transition-state theory on optB88-vdW//r2SCAN+rVV10 predicts that the reaction Ru(C5H5)(CO)2* + H2 → RuH(C5H5)(CO)2* + H* (with that H on an atom that held the fragment, and then RuC7H6O2 leaves to the gas) on amorphous SiO2 with 4.1 OH per nm², carrying the product of O-H* + RuCpEt(CO)2 → O-Ru(C5H5)(CO)2* + C2H6 (1.45 nm² surface unit cell, gas-phase pressure of 10 Pa) (remark: not checked against measurements; one patch of a glass that a learned potential made; the precursor's own reaction is doubtful; the slab has a lower form) has an Arrhenius activation energy Ea with the adsorbed state as initial state, T = 250 °C of 1.13 eV, a log10 of the first-order rate constant for reaction of the adsorbed species, in s⁻¹, at 250 °C of 1.1, a lg(k_rev/s⁻¹), T = 250 °C of 0.7, an Arrhenius activation energy for desorption of the gaseous product at 250 °C of 1.00 eV, a log10(k_des/s⁻¹) of the gaseous product at 250 °C of 8.9 and a log10 of the reactive sticking coefficient at 250 °C of -12.0.